Computed values

With optB88-vdW, we obtain for D03 Mg3La a density of states N(E) averaged over approximately EF ± 0.2 eV of 0.523 states/eV per atom and an average band velocity magnitude at EF of 5.361 10⁵ m/s. With MACE-MPA-0 (machine-learned potential), we obtain for A15 Nb3Sn in Pm-3n (-1% uniaxial strain along [111]) (remark: without LO-TO splitting) a highest optical phonon frequency at Γ of 151 1/cm. Calculations on LaTi2NiPd in I4mm with HSE06 (remark: without LO-TO splitting) yield a highest optical phonon frequency at Γ of 253 1/cm. With PBEsol, we obtain for Ba3Si5 in P-62m (remark: doubtful: two programs disagree under PBEsol) a λe-ph of 0.558. Calculations on Ca4SnGeP4 in Cm with r2SCAN yield a directionally averaged hole effective mass (harmonic mean) of 0.319 m₀ and an ω_max(Γ) of the simulation cell of 324.2 1/cm. Calculations on LaIrGa3 in I4mm (keeping the LaNiGa3 lattice) with SOGGA (remark: without LO-TO splitting) yield a highest optical phonon frequency at Γ of 271 1/cm. With HSE06, we obtain for Mo6ZnSi in Pm-3 a frequency of the lowest Γ-point optical mode (negative values denote imaginary frequencies) of 161.7 1/cm. Calculations on Ba2MgS3 in Immm with HSE06 yield a calculated minimum direct energy gap of 3.121 eV. Calculations on SrCaAu2Ga2 in P-3m1 (uniaxially strained by -1.5% along [1-100]) with PBEsol yield a frequency of the lowest Γ-point optical mode (negative values denote imaginary frequencies) of 57.80 1/cm. Calculations on Sr3Ti2SnO9 in P-3m1 (uniaxially strained by -1.2% along [11-20]) with evGW@r²SCAN yield a calculated minimum direct energy gap of 5.559 eV. Calculations on VSn2Se6 in R-3 with PBEsol+DMFT (remark: not the ground state) yield a maximum long-time d-shell magnetic moment in the paramagnetic phase of 0.619 μB, a highest instantaneous on-site magnetic moment of the d electrons of 1.953 μB and a ratio of the quasiparticle effective mass to the band mass of 1.264. Calculations on Mn4Pd3Cu in P4/mmm with PBEsol (remark: not the ground state; doubtful) yield a density of states N(E) averaged over approximately EF ± 0.2 eV of 0.537 states/eV per atom and a spin polarisation in the vicinity of the Fermi level of -46.98 %. With GW (G₀W₀@r²SCAN), we obtain for rutile magnesium fluoride in P4_2/mnm (initial structure: rutile) a calculated minimum direct energy gap of 11.91 eV. When it is measured, the optical gap is 11.8 eV (single crystal, approximate one-photon absorption edge). Calculations on Y2Ni2Al in Immm (keeping the Er2Ni2Al lattice) with HSE06 yield a calculated energy band gap of 0.00 eV. Calculations on MgYPt2 in P4/mmm with PBEsol yield a frequency of the lowest Γ-point optical mode (negative values denote imaginary frequencies) of 95.90 1/cm. Calculations on Ra3Sr3S2O4 in P-1 with r²SCAN+D3(BJ) yield an electron effective mass of 0.54 m₀. Calculations on CaScS2 in P4/mmm with HSE06 yield a calculated energy band gap of 0.00 eV. Calculations on YPdAs in P63mc with r2SCAN yield a formation energy per atom of -1.31 eV per atom. Calculations on Ba2ZnCd in P4/mmm (keeping the Ba2ZnIn lattice) with HSE06 yield a calculated energy band gap of 0.00 eV. Calculations on VWRhPt in Pmmm (applied [100]–[001] shear of +1.5%) with r2SCAN (remark: without LO-TO splitting) yield a highest optical phonon frequency at Γ of 238 1/cm. Calculations on Sc3IrIn2Al3 in P-62m with PBEsol yield an atomic volume of 19.1 A^3/atom. Calculations on SrGeBr6 in Fm-3m with PBEsol yield an atomic volume of 40.7 A^3/atom. With HSE06, we obtain for GaAl4PSb4 in R3m (under biaxial strain of +3% in the (0001) plane) a calculated minimum direct energy gap of 0.655 eV. Calculations on Cd5Cu in P-3m1 (on the lattice of Ag5Cu) with LDA (VWN) yield a density of states N(E) averaged over approximately EF ± 0.2 eV of 0.264 states/eV per atom. Calculations on HgAt2 in P42/nmc with HSE06+D3 yield a ρ of 7.731 g/cm^3, an average distance from each atom to its closest neighbor of 2.904 angstrom, a unit-cell parameter a of 4.525 angstrom, a length of lattice vector c of 13.02 angstrom and an average distance from the Hg site to its 4 nearest neighbors of 2.904 angstrom. With r2SCAN, we obtain for Ga3Al2N4As in Cm a ρ of 5.158 g/cm^3, an average distance from each atom to its closest neighbor of 1.980 angstrom, a unit-cell parameter a of 10.94 angstrom, a length of lattice vector b of 3.315 angstrom, a length of lattice vector c of 8.115 angstrom and a β (conventional cell) of 120.4 °. With GFN1-xTB (tight binding), we obtain for GaAlP2 in P2/m an atomic volume of 23.0 A^3/atom. With SOGGA, we obtain for Rb2PtSe2 in Immm (ε_biax = +3.6% in the (100) plane, all other strains zero) a frequency of the lowest Γ-point optical mode (negative values denote imaginary frequencies) of 44.52 1/cm. With r²SCAN+D3(BJ), we obtain for GeAsSe in Pnna a maximum distance from As to its first-shell neighbors of 2.471 angstrom. With PET-OMat-S (machine-learned potential), we obtain for Sn2SiC in P3m1 (uniaxially strained by +1% along [0001]) a frequency of the lowest Γ-point optical mode (negative values denote imaginary frequencies) of 60.26 1/cm. With r²SCAN+SOC, we obtain for Ba3AlN3 in P6_3/m a calculated minimum direct energy gap of 0.648 eV. Calculations on Sc2SiGeO7 in Cm (under biaxial strain of -2.25% in the (001) plane) with PBEsol yield a calculated energy band gap of 4.61 eV.